1. Hg₃ZnSTeSe₂ (Amm2, No. 38): HSE06 hybrid DFT formation energy per atom -0.35 eV atom⁻¹